Computed values

According to DFT-HSE06, Na-In co-doped wurtzite ZnO with 25% Na and 25% In on the cation sites (stress-free, one quasi-random Zn24Na12In12O48 cell) (remark: not checked against measurements; functionals disagree widely) has an electromechanical coupling kt² of 24.8 %.
According to DFT (LDA), wurtzite ZnS with Mg on 41.7% of the cation sites (stress-free, one quasi-random Zn28Mg20S48 cell) (remark: not checked against measurements) has an electromechanical coupling kt² of 1.9 %.
According to DFT-r2SCAN, Mg-Ti co-doped wurtzite GaN with 16.7% Mg and 16.7% Ti on the cation sites ((0001) film at +2% biaxial strain, one quasi-random Ga32Mg8Ti8N48 cell) (remark: not checked against measurements) has an electromechanical coupling kt² of 7.6 %.
At the DFT-r2SCAN level, wurtzite-type ZnO substituted with lithium on 4.17% of the cation sites and compensating oxygen vacancies on 2.08% of the oxygen sites (stress-free, one quasi-random Zn46Li2O47 cell) (remark: not checked against measurements) shows an electromechanical coupling kt² of 8.1 %.
At the DFT-HSE06 level, Sr-Ge co-doped wurtzite GaN with 4.17% Sr and 4.17% Ge on the cation sites (stress-free, one quasi-random Ga44Sr2Ge2N48 cell) (remark: not checked against measurements) shows an electromechanical coupling kt² of 1.6 %.
According to DFT-r2SCAN, Sr-Si co-doped wurtzite GaN with 25% Sr and 25% Si on the cation sites (stress-free, one quasi-random Ga24Sr12Si12N48 cell) (remark: not checked against measurements; functionals disagree widely) has an electromechanical coupling kt² of 0.7 %.
According to DFT-PBEsol, wurtzite GaN with Be on 4.17% of the cation sites and Ge on 4.17% of the cation sites (stress-free, one quasi-random Ga44Be2Ge2N48 cell) (remark: not checked against measurements) has an electromechanical coupling kt² of 1.3 %.
At the DFT (LDA) level, Sr-Hf co-doped wurtzite GaN with 8.33% Sr and 8.33% Hf on the cation sites (stress-free, one quasi-random Ga40Sr4Hf4N48 cell) (remark: not checked against measurements) shows an electromechanical coupling kt² of 2.7 %.